Computed values

transition-state theory on HSE06-D3(BJ)//r2SCAN+rVV10 with a CCSD(T) cluster correction gives the etch step (*Ge)SiH2(OH) + HCl(g) → *GeH + SiH2Cl(OH)(g) (HCl breaking the last Si-Ge back bond) on Ge(111):H (1 H per top Ge) (1.25 nm² cell) (remark: r2SCAN+rVV10 missed its lab check on barriers) a log10 of the rate of crossing the barrier in s⁻¹ (from the gas at 1 Torr, per free site, 25 °C) of -20.0, a log10 of the rate of crossing the barrier in s⁻¹ (from the gas at 1 Torr, per free site, 250 °C) of -10.4, a log10 of the rate of crossing the barrier in s⁻¹ (from the gas at 1 Torr, per free site, 600 °C) of -5.2, a log10 of the rate constant of crossing the barrier in s⁻¹ (from the adsorbed state, 25 °C) of -14.3 and a log10 of the rate constant of crossing the barrier in s⁻¹ (from the adsorbed state, 250 °C) of -3.0.

transition-state theory on HSE06-D3(BJ)//r2SCAN+rVV10 predicts that the etch step H(g) → H (on its neighbour O), with none of the surface's bonds parted, though O-Si is stretched to 2.3 Å (the first reaction of H• near the Si-O back bond of (*O)2(*S)SiF; S in place of one of the site's O neighbours) on α-cristobalite SiO2(101) with 4.9 single silanols per nm² (1.63 nm² cell) (remark: this method missed its lab check on barriers; another bond may react more easily; semilocal DFT tends to lower or remove radicals' barriers) has a log10 of the rate of crossing the barrier in s⁻¹ (from the gas at 1 Torr, per free site, 25 °C) of -22.6, a log10 of the rate of crossing the barrier in s⁻¹ (from the gas at 1 Torr, per free site, 250 °C) of -10.8 and a log10 of the rate of crossing the barrier in s⁻¹ (from the gas at 1 Torr, per free site, 600 °C) of -4.4.

transition-state theory on HSE06-D3(BJ)//r2SCAN+rVV10 predicts that the etch step (*Si)SiBr3 + HBr(g) → *SiH + SiBr4(g) (HBr breaking the last Si-Si back bond; once the site has reacted with 2 HBr) on Si(111):H (1 H per top Si) (1.15 nm² cell) (remark: r2SCAN+rVV10 missed its lab check on barriers) has a log10 of the rate of crossing the barrier in s⁻¹ (from the gas at 1 Torr, per free site, 25 °C) of -17.6, a log10 of the rate of crossing the barrier in s⁻¹ (from the gas at 1 Torr, per free site, 250 °C) of -8.6, a log10 of the rate of crossing the barrier in s⁻¹ (from the gas at 1 Torr, per free site, 600 °C) of -3.6, a log10 of the rate constant of crossing the barrier in s⁻¹ (from the adsorbed state, 25 °C) of -12.2, a log10 of the rate constant of crossing the barrier in s⁻¹ (from the adsorbed state, 250 °C) of -1.6 and a log10 of the rate constant of crossing the barrier in s⁻¹ (from the adsorbed state, 600 °C) of 4.1.

transition-state theory on HSE06-D3(BJ)//r2SCAN+rVV10 with a CCSD(T) cluster correction gives the etch step (*N)3SiF + HCl(g) → (*N)2SiClF + *NH (HCl breaking the Si-N back bond) on (101̄0) face of beta-Si₃N₄ carrying 4.5 NH₂ and 4.5 NH groups per square nanometer (1.32 nm² cell) (remark: r2SCAN+rVV10 missed its lab check on barriers; a higher saddle may lie on the way) a log10 of the rate of crossing the barrier in s⁻¹ (from the gas at 1 Torr, per free site, 250 °C) of -9.3 and a log10 of the rate of crossing the barrier in s⁻¹ (from the gas at 1 Torr, per free site, 600 °C) of -4.7.